DFT results

SrAsO3 (P1, no. 1), at 300 K / DFT (r2SCAN) / frequency below which phonons contribute 50% of κL in 100 nm grains: 44 cm⁻¹ / frequency below which phonons contribute 90% of κL in 100 nm grains: 188 cm⁻¹
BaMn2AsP (I4mm, no. 107), at 600 K / DFT (r2SCAN) / frequency below which phonons contribute 50% of κL in 100 nm grains: 65 cm⁻¹ / frequency below which phonons contribute 90% of κL in 100 nm grains: 158 cm⁻¹
Sr3AlSb3 (Cmce, no. 64), at 600 K / r2SCAN+rVV10 / frequency below which phonons contribute 50% of κL in 100 nm grains: 36 cm⁻¹ / frequency below which phonons contribute 90% of κL in 100 nm grains: 86 cm⁻¹
InS (indium(II) sulfide) (C2/m, no. 12), at 600 K / r2SCAN+rVV10 / frequency below which phonons contribute 50% of κL in 100 nm grains: 56 cm⁻¹ / frequency below which phonons contribute 90% of κL in 100 nm grains: 114 cm⁻¹
alpha-platinic oxide (P-3m1, no. 164), at 300 K / r2SCAN+rVV10 / frequency below which phonons contribute 50% of κL in 100 nm grains: 144 cm⁻¹ / frequency below which phonons contribute 90% of κL in 100 nm grains: 249 cm⁻¹
SrWON2 (Pca2_1, no. 29), at 300 K / DFT (r2SCAN) / frequency below which phonons contribute 50% of κL in 100 nm grains: 91 cm⁻¹ / frequency below which phonons contribute 90% of κL in 100 nm grains: 375 cm⁻¹
Tl2Ni(H2P2O7)2·2H2O (P-1, no. 2), at 300 K / r2SCAN+U+rVV10 / frequency below which phonons contribute 50% of κL in 100 nm grains: 57 cm⁻¹ / frequency below which phonons contribute 90% of κL in 100 nm grains: 355 cm⁻¹
MnCr2S4 (manganese thiochromite) (C2/m, no. 12), at 600 K / DFT (r2SCAN) / frequency below which phonons contribute 50% of κL in 100 nm grains: 86 cm⁻¹ / frequency below which phonons contribute 90% of κL in 100 nm grains: 204 cm⁻¹
YI3 (yttrium triiodide) (R-3, no. 148), at 300 K / r2SCAN+rVV10 / frequency below which phonons contribute 50% of κL in 100 nm grains: 27 cm⁻¹ / frequency below which phonons contribute 90% of κL in 100 nm grains: 72 cm⁻¹
BaMg2O3 (Immm, no. 71), at 600 K / DFT (r2SCAN) / frequency below which phonons contribute 50% of κL in 100 nm grains: 211 cm⁻¹ / frequency below which phonons contribute 90% of κL in 100 nm grains: 429 cm⁻¹
Ca2GaAlO5 (Ima2, no. 46), at 300 K / DFT (r2SCAN) / frequency below which phonons contribute 50% of κL in 100 nm grains: 91 cm⁻¹ / frequency below which phonons contribute 90% of κL in 100 nm grains: 440 cm⁻¹
Al2WO6 (P42/mnm), at 300 K / DFT (r2SCAN) / frequency below which phonons contribute 50% of κL in 100 nm grains: 118 cm⁻¹ / frequency below which phonons contribute 90% of κL in 100 nm grains: 348 cm⁻¹
mückeite (BiCuNiS3), at 300 K / DFT (r2SCAN) / frequency below which phonons contribute 50% of κL in 100 nm grains: 34 cm⁻¹ / frequency below which phonons contribute 90% of κL in 100 nm grains: 119 cm⁻¹
Ca2CoNbO6 (P2_1/c, no. 14), at 600 K / r2SCAN+U / frequency below which phonons contribute 50% of κL in 100 nm grains: 98 cm⁻¹ / frequency below which phonons contribute 90% of κL in 100 nm grains: 345 cm⁻¹
mullite-type Bi2Ga2Al2O9, at 600 K / DFT (r2SCAN) / frequency below which phonons contribute 50% of κL in 100 nm grains: 60 cm⁻¹ / frequency below which phonons contribute 90% of κL in 100 nm grains: 284 cm⁻¹
Ca3AsCl3 (Pm-3m, no. 221), at 300 K / r2SCAN+rVV10 / frequency below which phonons contribute 50% of κL in 100 nm grains: 99 cm⁻¹ / frequency below which phonons contribute 90% of κL in 100 nm grains: 171 cm⁻¹